With SevenNet-0 (machine-learned potential), we obtain for Ir$_{9}$MoV$_{2}$ (P4/mmm) a ΔH$_{f}$ of -0.41 eV atom⁻¹.